r²SCAN+rVV10 gives a substitutionally disordered alloy of Mn$_{0.25}$Mo$_{0.75}$Te$_2$ [#194] a mixing energy of 71.0 meV per atom, a solid-solution interaction parameter W of 1.136 eV per shared site, a ρ of 7.26 g/cm3 and a (V − V$_{Vegard}$)/V$_{Vegard}$ of -0.9 %.
PBE0 gives the complex formed by Si substituting for In and an O interstitial in bixbyite diindium trioxide [#206] an ε(2+/3+) − E$_v$ of 0.72 eV, an ε(+/2+) − E$_v$ of 1.03 eV and an ε(-/+) − E$_v$ of 2.61 eV.
DD-RSH-CAM predicts that Na substituting for Ta in B-ditantalum pentoxide has an E$_{ZPL}$ (electron capture, initial charge -3) of 3.02 eV, a Franck–Condon shift for electron capture at charge -3 of 2.15 eV, an average vibrational quantum for electron capture by a centre of charge -3 of 62 meV, a lower bound on the HR factor for electron capture at charge -3 of 34.5 and a classical barrier for nonradiative electron capture in the -3 charge state of 0.09 eV.
DFT-r2SCAN predicts that 6H-perovskite Ba$_3$BiRu$_2$O$_9$(001) surface (outermost layer a half-occupied layer of Bi, subsurface O) has a filled surface-state level above E$_v$ of 0.19 eV and a direction-averaged surface stress (tensile positive) of 0.9 N/m.
DFT-r2SCAN predicts that the (001) surface of Ba5Sn3 [I4/mcm] (ending in 2 Ba over BaSn2) has a vacuum work function of 2.55 eV.
DFT-r2SCAN gives Zn$_4$Ta$_2$O$_9$(10$\bar{1}$0) surface [#165] (outermost layer Zn$_2$O$_2$, subsurface O) a surface energy per unit area of 0.95 J/m2.
DFT-r2SCAN predicts that the (100) surface of HoCu4Cd [F-43m] (ending in half a plane of Ho over 2 Cu) has an outward relaxation of surface Ho atoms relative to the slab center of -0.23 Å.
r²SCAN+rVV10 gives In$_2$Te(021) surface [#63] (outermost layer In, subsurface In and Te) a surface energy per unit area of 0.44 J/m2.
r²SCAN with HSE06 band edges gives a vacancy on the Ta sublattice in Ta$_9$VO$_{25}$ [#82] (site 8g at 0.12 0.68 1.0, in the growth that favours it most) (remark: further charges may be stable) a defect formation energy at the valence band maximum (q = -3) of 13.15 eV and a defect formation energy at the valence band maximum (q = -5) of 17.10 eV.
r²SCAN with HSE06 band edges gives antisite Cu on the Y sublattice in Y$_3$CuSiS$_7$ [#173] (in the growth that favours it most) (remark: further charges may be stable) a defect formation energy at the valence band maximum (q = -1) of 2.60 eV and a defect formation energy at the valence band maximum (q = -2) of 3.97 eV.
DFT-r2SCAN predicts that HfTiN$_2$ [#141] has a DOS at the Fermi level (SOC included) of 0.38 per eV per atom and a cohesive energy per atom with spin-orbit coupling (SOC) of 6.95 eV per atom.
DFT-r2SCAN gives CaCu5-type YCu$_5$(0001) surface (outermost layer YCu$_2$, subsurface 3 Cu) a vacuum work function of 4.09 eV.